| crystal | space group | method | result |
|---|---|---|---|
| AsOYZn | P4/nmm | DFT (r2SCAN) | electron effective mass 0.60 m₀ |
| Cu3PtO6 | P1 | r²SCAN+U | max. atomic-sphere spin moment ms 0.90 μ_B |